Computed values

1. Zr2Co2Al (Immm), (010) surface, 15.6 Å film: r2SCAN D(E) averaged from about 0.2 eV below to about 0.2 eV above E_F 0.785 states/eV per atom
2. PbCs₂SbH (P2₁/m): HSE06 a-axis length 7.644 Å, cell parameter along the b axis 4.670 Å, unit cell dimension c 11.60 Å
3. ScPtIn2 (I4/mmm), (100) surface, 4.5 Å film: r2SCAN+SOC (remark: doubtful: it includes the strain energy of another functional's geometry) surface energy γ 1.0 J/m^2
4. ordered Mg₀.₂₅Cd₀.₂₅Zn₀.₅Te (Amm2), aluminum atom occupying a zinc lattice site (Al_Zn), 1 in 8: r2SCAN theoretical largest E_g near the Fermi energy 1.579 eV, theoretical electronic gap between occupied and empty levels 0.000 eV